First-principles data

Task: estimate the LAK result for Pd [Fm-3m].
Answer: electronic density of states near the Fermi level (within about 0.2 eV) 2.348 states/eV per atom and mean Fermi velocity ⟨v_F⟩ 2.578 10⁵ m/s

Q: What does r²SCAN give for PdCuSn6 [R-3] (on the lattice of PdAuSn6)?
A: The calculated band-gap energy is 0.0 eV.